Computed values

V_O–2H complex near the interface of a-HfO2 on a-InGa3Zn2O8, z = 5.8 Å into amorphous HfO2, with z = 0 at interface 1 / TASK (remark: one site in one model; shallow levels aren't counted; the passivant doesn't stay bonded at the defect) / stable charge with the Fermi level at the VBM of amorphous InGa3Zn2O8: 4 e / stable charge with the Fermi level at the CBM of amorphous InGa3Zn2O8: 2 e